{"formula": "orthorhombic KNd2CuS4", "sg": "Cmcm", "xc": "r²SCAN", "electron effective mass [m_e]": 0.64}
{"formula": "monoclinic Na3LiSn2O6", "sg": "C2/m", "xc": "r²SCAN", "electron effective mass [m_e]": 0.37}
{"formula": "SrCu4TiO(PO4)4", "sg": "P4212", "xc": "r²SCAN", "electron effective mass [m_e]": 12.00}
{"formula": "orthorhombic Na2FeSe2", "sg": "Ibam", "xc": "r²SCAN", "electron effective mass [m_e]": 3.80}